Calculations on MoOCl4 adsorbed on α-cristobalite SiO2(101) with 2.4 –OSi(CH3)3 and 2.4 –OH per nm² (molecular adsorbate, areal density 0.61 nm⁻²) with RPBE-D3//r2SCAN+rVV10 (remark: not checked against measurements; one of several forms of this termination) yield an adsorption energy E_ads (negative = exothermic) of -0.55 eV.